Computed values

Calculations on the (010) surface of HfZrN2 (Pmmn) (6.8 Å film) with DFT (PBEsol) yield a DOS within ~0.2 eV of E<sub>F</sub> of 0.331 states/eV per atom.

With optB88-vdW, we obtain for a tetragonal Ti<sub>2</sub>Ge(001) slab (P4/nmm) (14.2 Å thick film) (remark: doubtful: it includes the strain energy of another functional's geometry) a surface energy σ of 1.6 J/m2.

With DFT (PBEsol), we obtain for rhombohedral ScZrP<sub>2</sub> (R-3m) a formation energy per atom of -1.5 eV/atom.

With PET-OMat-S (machine-learned potential), we obtain for tetragonal ordered Mg<sub>0.2</sub>Zn<sub>0.8</sub>Zr (P4/mmm) a lowest Γ-point phonon frequency excluding acoustic modes (imaginary reported as negative) of 59.08 cm-1.

Calculations on the (100) surface of Ca2Ir2Ni (Immm) (10.8 Å film) with r2SCAN+rVV10 (remark: doubtful) yield a DOS within ~0.2 eV of E<sub>F</sub> of 0.717 states/eV per atom.

With DFT (PBEsol), we obtain for the (100) surface of YNbN2 (Pnma) (8.4 Å film) (remark: doubtful: this method may have relaxed the cell to another structure than the given one) a calculated band gap of 0.0 eV.

Calculations on a nanosheet of orthorhombic ZrGeSeTe<sub>3</sub> (Cmc2<sub>1</sub>) (2L) with r2SCAN+D3(BJ)-ATM yield an effective mass of electrons of 0.49 mₑ.

With MACE-MPA-0 (machine-learned potential), we obtain for orthorhombic Nb<sub>4</sub>BC (Fdd2) an incompressibility of 226 GPa.

Calculations on BaP2RhTi (100) (I-4m2) (d_slab = 5.9 Å) with BEEF-vdW (remark: doubtful: it includes the strain energy of another functional's geometry) yield a surface energy σ of 1.4 J/m2.

With DFT (PBEsol), we obtain for neutral Sn on the Al site (Sn<sub>Al</sub>) in tetragonal BaAl<sub>2</sub>Sn<sub>2</sub> (I4/mmm) (25-atom simulation cell) an average outward movement of the atoms coordinating the defect site of 0.133 Å and a max. displacement of host atoms of 0.284 Å.

With DFT (PBEsol), we obtain for tetragonal Co<sub>4</sub>PtNi<sub>4</sub> (I4/mmm) a formation energy per atom of 0.0 eV/atom.

Calculations on MnVB6 (Cm) with DFT (PBEsol) yield a calculated band gap of 0.0 eV.